Simulation summary

Within DFT (r2SCAN), Mn2Co3Si (Cmmm) (remark: metallic, and in good metals electrons carry most of the heat) is found to have a K/G of 1.70, a longitudinal wave speed cL of 6.93 km s⁻¹, a speed of sound (transverse waves) of 3.98 km s⁻¹, a Debye velocity of 4.42 km s⁻¹, a Debye temperature of 589 K and a κL,min of 1.7 W/(m K).
YCrS3 (Pnma) was studied in DFT (r2SCAN), where its K/G equals 1.90, its longitudinal wave speed cL equals 6.13 km s⁻¹, its speed of sound (transverse waves) equals 3.41 km s⁻¹, its Debye velocity equals 3.80 km s⁻¹, its Debye temperature equals 423 K and its κL,min equals 1.0 W/(m K).